With PBEsol (partly with r²SCAN force constants) + T-matrix, we obtain for In at the C position in 3C-SiC (q = +2, 3 unpaired spins) (remark: not checked against measurements; the defect's scattering is probably a little low; a weak resonance can come from the cell's size; leaves out scattering by the defect's spin or reorientation; from a small supercell, whose images affect the defect strongly) a phonon frequency at the scattering resonance of 2.6 THz.